Calculations on the Co_Si defect in pyrochlore indium disilicate (1 of 8 replaced) with hybrid DFT (HSE06) (remark: doubtful) yield a calculated largest energy gap near the Fermi level of 2.506 eV. With rev-vdW-DF2, we obtain for a free-standing 2D crystal of Nb3TeI7 (No. 156) (number of layers: 3) (remark: doubtful) an E_vac − E_CBM of 4.20 eV. Calculations on the neutral Zr_Fe defect in Zr2FeAl3 (No. 166) (24-atom simulation cell) with hybrid DFT (HSE06) (remark: doubtful) yield a DOS spin polarization near EF of -18.34 % and a cell spin magnetic moment of 11.84 Bohr magnetons. Calculations on a (010)-oriented surface of Cu2CdIn2Se5 (No. 8) (6.2 Å thick layer) with DFT (r2SCAN) yield a mean nearest-neighbour distance of 2.439 Å, a height difference between the highest and lowest nuclei in the film of 4.727 Å and a minimum nearest-neighbour distance of 2.337 Å.